Simulation summary

formula  space group  method  result
NaPt2Se3  P63mc  r2SCAN  5d-projected electron count per Pt site in the occupied bands 8.7; normalized first moment of the occupied Pt 5d projected density of states about the VBM -2.64 eV; 4p-projected electron count per Se site in the occupied bands 4.4; normalized first moment of the occupied Se 4p projected density of states about the VBM -3.04 eV
InPtPdSc  F-43m, No. 216  r2SCAN  3d-projected electron count per Sc site in the occupied bands 1.7; band center ε_3d − E_F of occupied Sc states -2.80 eV; 4d-projected electron count per Pd site in the occupied bands 9.3; band center ε_4d − E_F of occupied Pd states -3.31 eV; 5d-projected electron count per Pt site in the occupied bands 9.0; band center ε_5d − E_F of occupied Pt states -3.54 eV
Cu3Ti2  P4/nmm, No. 129  r2SCAN  3d-projected electron count per Ti site in the occupied bands 3.0; band center ε_3d − E_F of occupied Ti states -1.78 eV; 3d-projected electron count per Cu site in the occupied bands 9.7; band center ε_3d − E_F of occupied Cu states -3.62 eV
BiPd2La5  I4/mcm, No. 140  r2SCAN  6s-projected electron count per Bi site in the occupied bands 1.6; band center ε_6s − E_F of occupied Bi states -11.06 eV; 6p-projected electron count per Bi site in the occupied bands 3.6; band center ε_6p − E_F of occupied Bi states -2.67 eV
C40H24CuN6O6  P-1, No. 2  r²SCAN+rVV10  2p-projected electron count per N site in the occupied bands 2.9; normalized first moment of the occupied N 2p projected density of states about the VBM -5.86 eV; 1s-projected electron count per H site in the occupied bands 0.7; normalized first moment of the occupied H 1s projected density of states about the VBM -6.37 eV; 3d-projected electron count per Cu site in the occupied bands 9.3; normalized first moment of the occupied Cu 3d projected density of states about the VBM -2.30 eV
TaNiRuPt  Pmmm  r2SCAN  5d-projected electron count per Ta site in the occupied bands 3.8; band center ε_5d − E_F of occupied Ta states -3.61 eV; 3d-projected electron count per Ni site in the occupied bands 8.8; band center ε_3d − E_F of occupied Ni states -2.17 eV; 4d-projected electron count per Ru site in the occupied bands 7.4; band center ε_4d − E_F of occupied Ru states -2.77 eV
AgSbOS  P21  r2SCAN  4d-projected electron count per Ag site in the occupied bands 9.8; normalized first moment of the occupied Ag 4d projected density of states about the VBM -4.20 eV; 5s-projected electron count per Sb site in the occupied bands 1.6; normalized first moment of the occupied Sb 5s projected density of states about the VBM -8.26 eV; 5p-projected electron count per Sb site in the occupied bands 1.7; normalized first moment of the occupied Sb 5p projected density of states about the VBM -4.77 eV
TiIn3Sc3Se8  R-3m, No. 166  r²SCAN+rVV10  3d-projected electron count per Sc site in the occupied bands 1.7; 5s-projected electron count per In site in the occupied bands 1.7; band center ε_5s − E_F of occupied In states -3.85 eV; 5p-projected electron count per In site in the occupied bands 1.1; 3d-projected electron count per Ti site in the occupied bands 2.6; band center ε_3d − E_F of occupied Ti states -3.22 eV
RuLa2Si2  C2/m, No. 12  r2SCAN  5d-projected electron count per La site in the occupied bands 2.2; band center ε_5d − E_F of occupied La states -2.02 eV; 4f-projected electron count per La site in the occupied bands 0.2; band center ε_4f − E_F of occupied La states -1.57 eV; 4d-projected electron count per Ru site in the occupied bands 7.4; band center ε_4d − E_F of occupied Ru states -2.40 eV
NaGdO2  I41/amd  r2SCAN  5d-projected electron count per Gd site in the occupied bands 1.3; normalized first moment of the occupied Gd 5d projected density of states about the VBM -1.93 eV; 4f-projected electron count per Gd site in the occupied bands 7.1; normalized first moment of the occupied Gd 4f projected density of states about the VBM -1.97 eV; 2p-projected electron count per O site in the occupied bands 5.0; normalized first moment of the occupied O 2p projected density of states about the VBM -1.39 eV
Mg6Ir11B6  Pmmm  r2SCAN  5d-projected electron count per Ir site in the occupied bands 8.1; band center ε_5d − E_F of occupied Ir states -3.52 eV; 2p-projected electron count per B site in the occupied bands 2.6; band center ε_2p − E_F of occupied B states -5.36 eV
Mn6TbGe6  P6/mmm, No. 191  r2SCAN  4p-projected electron count per Ge site in the occupied bands 2.9; band center ε_4p − E_F of occupied Ge states -3.50 eV
ThNaCsO3  P21/m, No. 11  r2SCAN  5p-projected electron count per Cs site in the occupied bands 5.9; normalized first moment of the occupied Cs 5p projected density of states about the VBM -7.67 eV; 6d-projected electron count per Th site in the occupied bands 1.5; normalized first moment of the occupied Th 6d projected density of states about the VBM -1.93 eV; 5f-projected electron count per Th site in the occupied bands 0.7; normalized first moment of the occupied Th 5f projected density of states about the VBM -0.91 eV
MoMgCa2O6  P21/c, No. 14  r2SCAN  4d-projected electron count per Mo site in the occupied bands 3.3; normalized first moment of the occupied Mo 4d projected density of states about the VBM -3.96 eV; 2p-projected electron count per O site in the occupied bands 5.1; normalized first moment of the occupied O 2p projected density of states about the VBM -1.75 eV
Pd2Ca3P3  Cmcm, No. 63  r2SCAN  4d-projected electron count per Pd site in the occupied bands 9.4; band center ε_4d − E_F of occupied Pd states -3.35 eV; 3p-projected electron count per P site in the occupied bands 4.3; band center ε_3p − E_F of occupied P states -3.14 eV
lutetium oxyselenide (Lu2O2Se)  P63/mmc, No. 194  r2SCAN  5d-projected electron count per Lu site in the occupied bands 1.3; normalized first moment of the occupied Lu 5d projected density of states about the VBM -3.79 eV; 4f-projected electron count per Lu site in the occupied bands 14; normalized first moment of the occupied Lu 4f projected density of states about the VBM -3.75 eV; 2p-projected electron count per O site in the occupied bands 4.9; normalized first moment of the occupied O 2p projected density of states about the VBM -3.95 eV
IrTe2Br  R3m, No. 160  r²SCAN+rVV10  5d-projected electron count per Ir site in the occupied bands 8.0; normalized first moment of the occupied Ir 5d projected density of states about the VBM -2.98 eV; 5s-projected electron count per Te site in the occupied bands 1.8; normalized first moment of the occupied Te 5s projected density of states about the VBM -11.74 eV; 5p-projected electron count per Te site in the occupied bands 3.9; normalized first moment of the occupied Te 5p projected density of states about the VBM -3.74 eV
LaAu3Zn  Pnma  r2SCAN  3d-projected electron count per Zn site in the occupied bands 10; band center ε_3d − E_F of occupied Zn states -7.57 eV
C6H9ClN2  P-1, No. 2  r²SCAN+rVV10  3p-projected electron count per Cl site in the occupied bands 5.1; normalized first moment of the occupied Cl 3p projected density of states about the VBM -2.66 eV
Np3CrRb3Se8  R-3m, No. 166  r²SCAN+rVV10  4p-projected electron count per Rb site in the occupied bands 6.0; band center ε_4p − E_F of occupied Rb states -11.65 eV; 3d-projected electron count per Cr site in the occupied bands 4.6; band center ε_3d − E_F of occupied Cr states -2.48 eV; 6d-projected electron count per Np site in the occupied bands 2.1; 5f-projected electron count per Np site in the occupied bands 4.1
Zn3La4Ge  P4/mmm, No. 123  r2SCAN  4s-projected electron count per Ge site in the occupied bands 1.3; band center ε_4s − E_F of occupied Ge states -7.96 eV; 4p-projected electron count per Ge site in the occupied bands 2.8; band center ε_4p − E_F of occupied Ge states -1.71 eV
Bi2ScCs3  Ibam, No. 72  r²SCAN+rVV10  6p-projected electron count per Bi site in the occupied bands 4.5; normalized first moment of the occupied Bi 6p projected density of states about the VBM -1.10 eV
Ir4Rh3Ni4  Immm, No. 71  r2SCAN  3d-projected electron count per Ni site in the occupied bands 8.8; band center ε_3d − E_F of occupied Ni states -1.97 eV; 4d-projected electron count per Rh site in the occupied bands 8.2; band center ε_4d − E_F of occupied Rh states -3.32 eV; 5d-projected electron count per Ir site in the occupied bands 7.9; band center ε_5d − E_F of occupied Ir states -3.96 eV
LiLaPdGe2  I-4m2  r2SCAN  5d-projected electron count per La site in the occupied bands 2.1; band center ε_5d − E_F of occupied La states -2.14 eV; 4f-projected electron count per La site in the occupied bands 0.2; band center ε_4f − E_F of occupied La states -1.57 eV; 4d-projected electron count per Pd site in the occupied bands 9.3; band center ε_4d − E_F of occupied Pd states -3.17 eV